First-principles data

- amorphous SiO2 with 4.1 OH per nm², reaction O-[C3H9Si]* + Ru(acac)2(CO)2 → O-Ru(acac)(CO)2* + [C3H9Si]acac (Ru(acac)2(CO)2 = bis(acetylacetonato)dicarbonylruthenium) at a full inhibitor layer of (dimethylamino)trimethylsilane (bound by SiMe3(NMe2) + H* → SiC3H9* + C2H7N; 2.8 per nm²), 1.45 nm² cell, gas at 10 Pa: transition-state theory on ωB97M-V//r2SCAN+rVV10 (remark: not checked against measurements; from a constrained structure, not a true saddle; one patch of a glass that a learned potential made; the final products' energy is unknown; the slab has a lower form; with estimated vibrations) log10(r_net / s⁻¹) per site at 150 °C, competing reactions neglected -36.2, log10(r_net / s⁻¹) per site at 250 °C, competing reactions neglected -30.1, log10(r_net / s⁻¹) per site at 350 °C, competing reactions neglected -25.9
- bare TiN(100), reaction Ru(EtCp)(dmpd) → Ru(dmpd)* + EtCp* (Ru(EtCp)(dmpd) = (2,4-dimethylpentadienyl)(ethylcyclopentadienyl)ruthenium) at a full inhibitor layer of aniline (bound by aniline → C6H6N* + ½ H2; 4.5 per nm²), 1.78 nm² cell, gas at 10 Pa: transition-state theory on optB88-vdW//r2SCAN+rVV10 (remark: not checked against measurements; a structure isn't fully relaxed; a surface atom is drawn up, over an unknown barrier; from a constrained structure, not a true saddle; its electronic state is in doubt; the final products' energy is unknown; with estimated vibrations) log10(r_net / s⁻¹) per site at 150 °C, competing reactions neglected -59.3, log10(r_net / s⁻¹) per site at 250 °C, competing reactions neglected -48.2, log10(r_net / s⁻¹) per site at 350 °C, competing reactions neglected -40.6
- bare Cu(111) surface, reaction [C5H4N]* + Ru(EtCp)2 → EtCp* + [C5H4N]Ru(EtCp)* (Ru(EtCp)2 = bis(ethylcyclopentadienyl)ruthenium) at a full inhibitor layer of pyridine (bound by pyridine → C5H4N* + ½ H2; 4.7 per nm²), less one molecule per cell,, 1.48 nm² cell, gas at 10 Pa: transition-state theory on r2SCAN+rVV10 (remark: not checked against measurements; from a constrained structure, not a true saddle; the final products' energy is unknown; with estimated vibrations) log10(r_net / s⁻¹) per site at 150 °C, competing reactions neglected -48.9, log10(r_net / s⁻¹) per site at 250 °C, competing reactions neglected -39.6, log10(r_net / s⁻¹) per site at 350 °C, competing reactions neglected -33.3
- amorphous Si3N4 film surface with NH2 and NH site densities of 4.3 and 4.3 nm⁻², respectively, reaction CF3C2H4SH → C3H4F3S* + H* (by S-H scission, opening one of the surface's Si-N bonds), 1.16 nm² cell, gas at 10 Pa: transition-state theory on optB88-vdW//r2SCAN+rVV10 (remark: r2SCAN+rVV10 missed its lab check on sticking probabilities; its edge-sharing tetrahedra may be unusually reactive; one patch of a glass that a learned potential made; the product can fall back, so it assumes a further step that takes 1 s; the slab has a lower form; with estimated vibrations) log10(r_net / s⁻¹) per site at 150 °C, competing reactions neglected -8.4, log10(r_net / s⁻¹) per site at 250 °C, competing reactions neglected -9.6, log10(r_net / s⁻¹) per site at 350 °C, competing reactions neglected -10.5, log10(r_net / s⁻¹) per site at 450 °C, competing reactions neglected -11.1
- Si(110), with one H on each top Si atom, reaction Si-H* + B2H6 → Si-B2H5* + H2, 1.25 nm² cell, gas at 10 Pa: transition-state theory on optB88-vdW//r2SCAN+rVV10 (remark: r2SCAN+rVV10 missed its lab check on sticking probabilities; a lower path may exist) log10(r_net / s⁻¹) per site at 150 °C, competing reactions neglected -16.6, log10(r_net / s⁻¹) per site at 250 °C, competing reactions neglected -13.1, log10(r_net / s⁻¹) per site at 350 °C, competing reactions neglected -10.7, log10(r_net / s⁻¹) per site at 450 °C, competing reactions neglected -8.9
- bare Ru(0001) surface, reaction HfI4 → HfI3* + I* at a full inhibitor layer of butanal (bound by butanal → C4H7O* + ½ H2; 3.8 per nm²), less one molecule per cell,, 1.57 nm² cell, gas at 10 Pa: transition-state theory on r2SCAN+rVV10 (remark: not checked against measurements; from a constrained structure, not a true saddle; the inhibitors move aside, over an unknown barrier; with estimated vibrations) log10(r_net / s⁻¹) per site at 150 °C, competing reactions neglected 4.0, log10(r_net / s⁻¹) per site at 250 °C, competing reactions neglected 3.9, log10(r_net / s⁻¹) per site at 350 °C, competing reactions neglected 3.9
- bare W(110), reaction HfCl4 → HfCl3* + Cl* at a full inhibitor layer of acetic acid (bound by AcOH → C2H3O2* + ½ H2; 7.4 per nm²), less one molecule per cell,, 1.48 nm² cell, gas at 10 Pa: transition-state theory on optB88-vdW//r2SCAN+rVV10 (remark: not checked against measurements; the inhibitors move aside, over an unknown barrier; the product can fall back, so it assumes a further step that takes 1 s; with estimated vibrations) log10(r_net / s⁻¹) per site at 150 °C, competing reactions neglected -25.2, log10(r_net / s⁻¹) per site at 250 °C, competing reactions neglected -21.9, log10(r_net / s⁻¹) per site at 350 °C, competing reactions neglected -20.6
- non-crystalline HfO2 with 6.7 surface OH groups per square nanometer, reaction O-[C4H12NSi]* + Ru(EtCp)2 → O-Ru(EtCp)* + [C4H12NSi]EtCp (Ru(EtCp)2 = bis(ethylcyclopentadienyl)ruthenium) at a full inhibitor layer of bis(dimethylamino)dimethylsilane (bound by SiMe2(NMe2)2 + H* → SiC4H12N* + C2H7N; 1.7 per nm²), 1.19 nm² cell, gas at 10 Pa: transition-state theory on optB88-vdW//r2SCAN+rVV10 (remark: not checked against measurements; from a constrained structure, not a true saddle; one patch of a glass that a learned potential made; the final products' energy is unknown; with estimated vibrations) log10(r_net / s⁻¹) per site at 150 °C, competing reactions neglected -51.6, log10(r_net / s⁻¹) per site at 250 °C, competing reactions neglected -42.1, log10(r_net / s⁻¹) per site at 350 °C, competing reactions neglected -35.6
- (3 NH2 + 1 NH3) per 4 top Al atoms on AlN(0001), reaction N-H* + Hf(MeCp)2Me(OMe) → N-Hf(MeCp)2Me* + MeOH (with that N pulled off the surface, so that the unit has no bond to the surface; Hf(MeCp)2Me(OMe) = methoxo(methyl)bis(methylcyclopentadienyl)hafnium), 1.00 nm² cell, gas at 10 Pa: transition-state theory on ωB97M-V//r2SCAN+rVV10 (remark: r2SCAN+rVV10 missed its lab check on sticking probabilities; a higher saddle may lie on the way; a product has no bond to the surface, and might desorb; the polar slab has an unscreened field; with estimated vibrations) log10(r_net / s⁻¹) per site at 150 °C, competing reactions neglected -20.2, log10(r_net / s⁻¹) per site at 250 °C, competing reactions neglected -16.7, log10(r_net / s⁻¹) per site at 350 °C, competing reactions neglected -14.3, log10(r_net / s⁻¹) per site at 450 °C, competing reactions neglected -12.5
- bare Pt(111) surface, reaction HfCl4 → HfCl3* + Cl*, 1.07 nm² cell, gas at 10 Pa: transition-state theory on rev-vdW-DF2//r2SCAN+rVV10 (remark: this method missed its lab check on sticking probabilities; its electronic state is in doubt; the product can fall back, so it assumes a further step that takes 1 s) log10(r_net / s⁻¹) per site at 150 °C, competing reactions neglected 0.4, log10(r_net / s⁻¹) per site at 250 °C, competing reactions neglected 0.4, log10(r_net / s⁻¹) per site at 350 °C, competing reactions neglected -1.2, log10(r_net / s⁻¹) per site at 450 °C, competing reactions neglected -2.7
- amorphous MoO3 with 4.1 OH per nm² (a model of molybdenum's native oxide), reaction O-H* + MoO2Cl2 → O-MoO2Cl* + HCl, 1.46 nm² cell, gas at 10 Pa: transition-state theory on HSE06-D3(BJ)//r2SCAN+rVV10 (remark: r2SCAN+rVV10 missed its lab check on sticking probabilities; an upper limit; from a constrained structure, not a true saddle; one patch of a glass that a learned potential made; with estimated vibrations) log10(r_net / s⁻¹) per site at 150 °C, competing reactions neglected -4.5, log10(r_net / s⁻¹) per site at 250 °C, competing reactions neglected -3.7, log10(r_net / s⁻¹) per site at 350 °C, competing reactions neglected -3.2, log10(r_net / s⁻¹) per site at 450 °C, competing reactions neglected -2.8
- non-crystalline TiO2 with 4.1 surface OH groups per square nanometer, reaction O-H* + MoO2Cl2 → O-MoO2Cl* + HCl at a full inhibitor layer of trimethoxy(propyl)silane (bound by Si(nPr)(OMe)3 + H* → SiC5H13O2* + CH4O; 2.0 per nm²), less one molecule per cell,, 1.46 nm² cell, gas at 10 Pa: transition-state theory on r2SCAN+rVV10 (remark: not checked against measurements; one patch of a glass that a learned potential made; with estimated vibrations) log10(r_net / s⁻¹) per site at 250 °C, competing reactions neglected 1.7, log10(r_net / s⁻¹) per site at 400 °C, competing reactions neglected 1.1, log10(r_net / s⁻¹) per site at 550 °C, competing reactions neglected 0.8
- amorphous Al2O3 with 7.2 OH per nm², reaction C2H5S* + H* → EtSH at a full inhibitor layer of ethanethiol (bound by EtSH + OH* → C2H5S* + H2O; 4.5 per nm²), 1.11 nm² cell: transition-state theory on rev-vdW-DF2//r2SCAN+rVV10 (remark: r2SCAN+rVV10 missed its lab check on layers' densities and losses; an unconfirmed saddle; one patch of a glass that a learned potential made; the slab has a lower form; with estimated vibrations) log10(r_net / s⁻¹) per site at 150 °C, competing reactions neglected -3.4, log10(r_net / s⁻¹) per site at 250 °C, competing reactions neglected 0.6, log10(r_net / s⁻¹) per site at 350 °C, competing reactions neglected 3.2, log10(r_net / s⁻¹) per site at 450 °C, competing reactions neglected 5.1
- non-crystalline Ta2O5 with 4.7 surface OH groups per square nanometer, reaction O-H* + MoO2Br2 → O-MoOBr2(OH)*, 1.27 nm² cell, gas at 10 Pa: transition-state theory on HSE06-D3(BJ)//r2SCAN+rVV10 (remark: r2SCAN+rVV10 missed its lab check on sticking probabilities; a higher saddle may lie on the way; includes a surface proton's move; one patch of a glass that a learned potential made; other bonds change too; the product can fall back, so it assumes a further step that takes 1 s; the slab has a lower form; with estimated vibrations) log10(r_net / s⁻¹) per site at 150 °C, competing reactions neglected -0.4, log10(r_net / s⁻¹) per site at 250 °C, competing reactions neglected -0.3, log10(r_net / s⁻¹) per site at 350 °C, competing reactions neglected -1.3, log10(r_net / s⁻¹) per site at 450 °C, competing reactions neglected -3.0
- bare Mo(110) surface, reaction [C4H10O3P]* + Ru(tmm)(CO)3 → [C4H10O3P]Ru(tmm)(CO)2* + CO (Ru(tmm)(CO)3 = tricarbonyl(trimethylenemethane)ruthenium) at a full inhibitor layer of butylphosphonic acid (bound by BuPO3H2 → PC4H10O3* + ½ H2; 5.9 per nm²), less one molecule per cell,, 1.54 nm² cell, gas at 10 Pa: transition-state theory on rev-vdW-DF2//r2SCAN+rVV10 (remark: not checked against measurements; from a constrained structure, not a true saddle; the final products' energy is unknown; the reference layer relaxed to a lower form; with estimated vibrations) log10(r_net / s⁻¹) per site at 150 °C, competing reactions neglected -61.8, log10(r_net / s⁻¹) per site at 250 °C, competing reactions neglected -50.5, log10(r_net / s⁻¹) per site at 350 °C, competing reactions neglected -42.8
- hydroxylated monoclinic ZrO2(-111), with 4.5 bridging OH per nm², reaction [C4H9S]* + Hf(NMe2)4 → NMe2* + [C4H9S]Hf(NMe2)3 (Hf(NMe2)4 = tetrakis(dimethylamido)hafnium) at a full inhibitor layer of butanethiol (bound by BuSH + OH* → C4H9S* + H2O; 3.0 per nm²), less one molecule per cell,, 1.33 nm² cell, gas at 10 Pa: transition-state theory on optB88-vdW//r2SCAN+rVV10 (remark: not checked against measurements; no saddle was found; the adsorbed product is only the whole precursor, with a bridging ligand; the products lie above the transition state; with estimated vibrations) log10(r_net / s⁻¹) per site at 150 °C, competing reactions neglected -6.3, log10(r_net / s⁻¹) per site at 250 °C, competing reactions neglected -4.5, log10(r_net / s⁻¹) per site at 350 °C, competing reactions neglected -3.2